Calculated properties

When CF5NS2 (P-1) (-1% biaxial strain in the (100) plane) is calculated with r2SCAN+D3(BJ), the energy relative to the unstrained cell is 0.682 meV/atom and the mean in-plane stress, positive in tension is -0.243 GPa.
When Cd2Pb4O4BrCl3 (P1) (+0.75% biaxial strain in the (010) plane) is calculated with HSE06, the calculated band gap is 3.25 eV.